Computed values

Formula; Symmetry; Theory; Remark; Energy of mixing from RbLaSn2O6 and KLaSn2O6 in the P4/mmm structure [meV/atom]
KRbLa2Sn4O12; I4/mmm; DFT-PBE; doubtful: the cell and its end members may not have kept one structure; 0.208